DFT (r2SCAN) run on Ti6Ta2Co17Al7 (Fm-3m) finished: crystal density = 7.72 g/cm³, E_coh = 5.18 eV/atom
DFT (r2SCAN) run on SrNdAlGeO6 (I-4) finished: volume per atom = 10.8 Å^3/atom
DFT (r2SCAN) run on Y3W2SbO12 (P2) finished: heat of formation = -2.91 eV/atom
hybrid DFT (HSE06) run on La7YO12 (P3m1) finished: crystal density = 6.51 g/cm³, ΔE vs. competing phases = 36 meV atom⁻¹
DFT (r2SCAN) run on LiCaZnSiC6 (P-3m1) finished: crystal density = 2.92 g/cm³, ΔE vs. competing phases = 12 meV atom⁻¹, E_coh = 5.72 eV/atom, electronic density of states at the Fermi level N(EF) = 0.17 per eV per atom
DFT (r2SCAN) run on Li5AlTe4 (P21/m) finished: crystal density = 3.80 g/cm³, ΔE vs. competing phases = 22 meV atom⁻¹, E_coh = 3.09 eV/atom
r2SCAN+rVV10 run on MgF2 (I41/amd) finished: shear modulus G = 34 GPa, Young's modulus = 90 GPa; vs experimental value: MgF2 (rutile, P42/mnm): shear modulus = 54.6 GPa (single crystal, 293 K, Hill average from single-crystal constants, ultrasonic pulse); MgF2 (tetragonal, P42/mnm): Young's modulus = 138.5 GPa
hybrid DFT (HSE06) run on Y2Si4N7 (Cm) finished: calculated band gap including spin-orbit coupling = 1.06 eV
hybrid DFT (HSE06) run on LiCu4Mg5(SO4)5F5 (P-1) finished: calculated band-gap energy = 4.24 eV
r2SCAN+U run on LiFeVO4 (Cmcm) finished: bulk elastic modulus = 104 GPa
hybrid DFT (HSE06) run on MoSb2O8 (P-1) finished: calculated Eg (direct) = 1.99 eV
G₀W₀@r2SCAN run on Ba3SrTi4O12 (I4mm) finished: calculated Eg (G0W0) = 3.55 eV
r2SCAN+rVV10 run on TaSe5 (Cmcm) finished: crystal density = 6.42 g/cm³, ΔE vs. competing phases = 74 meV atom⁻¹, E_coh = 4.08 eV/atom, electronic density of states at the Fermi level N(EF) = 0.24 per eV per atom
DFT (r2SCAN) run on Hf2SnN4 (Imma) finished: bulk elastic modulus = 213 GPa
DFT (r2SCAN) run on La4Ir11 (P-3m1) finished: heat of formation = -0.55 eV/atom
optB86b-vdW run on Mg2IrSi (R3m) finished: magnetization M = 0.00 μB/atom
r2SCANh run on GdSn22TaO48 (Cmm2) finished: calculated band-gap energy = 2.98 eV
r2SCAN+rVV10 run on Mg5N2Te2 (Pbam) finished: magnetization M = 0.00 μB/atom
hybrid DFT (HSE06) run on AuSc2GaO5 (P-6m2) finished: calculated band-gap energy = 2.85 eV
DFT (r2SCAN) run on Ta2IrAl3 (P63/mmc) finished: vF (rms) = 3.46 10⁵ m/s, plasma frequency along the a axis = 2.86 eV, plasma frequency for light polarized along b = 2.86 eV, intraband plasma frequency for c-axis polarisation = 3.96 eV
DFT (r2SCAN) run on Hf5O9S (P21/c) finished: crystal density = 10.20 g/cm³, ΔE vs. competing phases = 36 meV atom⁻¹, E_coh = 7.59 eV/atom
PBEsol against the same mixture relaxed again run on Fe3GaTe2 (P63/mmc), compare: mixture finished: PBEsol decomposition energy ΔE_decomp (compound minus competing-phase mixture) = -27 meV atom⁻¹
DFT (r2SCAN) run on Sc3Ti2Ge3 (Pnma) finished: largest local moment = 0.89 μ_B, Js = 0.20 T, absolute DOS spin polarization at EF = 32 %, E(lowest non-FM order) − E(FM) = 23 meV per magnetic atom
DFT (r2SCAN) run on (0 1 1)-oriented K3BiO surface (P1) finished: γ_surf = 0.23 J m-2
DFT (r2SCAN) run on Mg3(SO4)2(SeO4) (Cmcm) finished: heat of formation = -1.93 eV/atom
DFT (LDA) run on (3 1 1)-oriented TiSi2-type TiGe2 surface finished: E_vac − EF = 4.47 eV
hybrid DFT (HSE06) run on LiNiCuSn (F-43m) finished: calculated band-gap energy = 0.00 eV
DFT (r2SCAN) run on Li8TlPb2BiO12 (P2) (remark: no self-trapped carrier was found) finished: EST (electron) = 0.00 eV
DFT (r2SCAN) run on GdAg7CdSn3Te4Se8 (P1) finished: heat of formation = -0.42 eV/atom
r2SCAN+rVV10 run on Ti2V2O9 (C2/m) finished: volume per atom = 12.1 Å^3/atom
hybrid DFT (HSE06) run on Cs2InRhTe2Se2 (P-3m1) finished: calculated Eg (direct) = 1.08 eV, calculated band gap including spin-orbit coupling = 0.73 eV
r2SCAN+rVV10 run on Li31ZnO(CN2)15(OH) (Cm) finished: stabilisation energy of the self-trapped hole relative to the delocalised hole = 0.88 eV, energy of the self-trapped hole level above the valence band maximum = 1.79 eV